HfMoO4 (space group P2_1/c, no. 14) / r²SCAN+U (remark: the magnetic order is undecided) / largest atomic magnetic moment: 1.20 Bohr magnetons / volume magnetization μ_0M: 0.32 T / energy change from FM to the most stable non-FM ordering: -10 meV per magnetic atom
TiNb2Al (space group F-43m, no. 216) / DFT-r2SCAN / calculated band gap E_g: 0.00 eV
Co4Ni (space group P63/mmc) / DFT-r2SCAN / E_f: -0.01 eV/atom
CsAg2Fe3F12 (space group P1, no. 1) / DFT-r2SCAN / net magnetization μ₀M with unconstrained spin directions: 0.02 T / net moment per magnetic atom from an unconstrained noncollinear calculation: 0.19 Bohr magnetons
Ca3TiOS4 (space group Pnnm, no. 58) / DFT-r2SCAN / calculated density: 2.81 g/cc / signed distance to the hull of all other phases (positive above): 147 meV atom⁻¹ / cohesive energy: 5.14 eV/atom
HgCd2Te3 (space group Imm2, no. 44) / DFT-r2SCAN / calculated density: 6.32 g/cc / signed distance to the hull of all other phases (positive above): 4 meV atom⁻¹
Mo2MnGa (space group Fm-3m) / DFT-PBEsol / calculated band gap E_g: 0.00 eV
Cs2Au2HgBi2 (space group C2/m) / DFT-r2SCAN / net magnetization: 0.00 μB per atom